Simulation summary

hexagonal BaTiS3 (space group P63/mmc), -1% uniaxial strain along [1-100] by DFT (PBE) -> cell parameter a 6.764 Å, unit cell dimension c 5.850 Å, density 4.003 g/cc, average nearest-neighbor distance 2.622 Å, shortest S–X distance (X in the first shell) 2.431 Å, longest S bond length in the first coordination shell 2.436 Å; vs measured: unstrained BaTiS3 (2H-BaNiO3 type, P63/mmc): a = 6.743, c = 5.832 Å